Calculated properties

Q: What does ωB97X-D3(BJ) give for an intermediate of the gas-phase ligand exchange Mo(CH2CHCH2)Cp(CO)2 + TiCl4 → MoCpCl(CO)2 + Ti(CH2CHCH2)Cl3 (singlet, with both the old and the new bonds)?
A: The Mo-C internuclear distance for the bond broken in going from reactants to products is 2.38 Å, the bond order (Mayer) of the Mo–C bond broken on going from reactants to products is 0.95, the Ti-Cl internuclear distance for the bond broken in going from reactants to products is 2.38 Å, the bond order (Mayer) of the Ti–Cl bond broken on going from reactants to products is 0.64, the d(Mo–Cl) for the bond formed by the reaction is 2.53 Å and the Mayer bond order for the molybdenum–chlorine bond established in the course of the reaction is 0.62.